DFT results

Calculations on gaseous GeF3(OH) (name: trifluoro(hydroxy)germane) with ωB97M-V//ωB97X-D3(BJ) yield a Ge 4s contribution to the orbital occupied by the extra electron at the optimized anion geometry of 35 %, a F 2p contribution to the orbital occupied by the extra electron at the optimized anion geometry of 28 %, a Ge 4p contribution to the orbital occupied by the extra electron at the optimized anion geometry of 22 %, an O 2p contribution to the orbital occupied by the extra electron at the optimized anion geometry of 7 %, a proportion of the additional electron's orbital in the relaxed negative ion not described by the free atoms' occupied shells of 6 % and an RMS radius of the excess-electron orbital in the relaxed anion of 1.7 angstrom.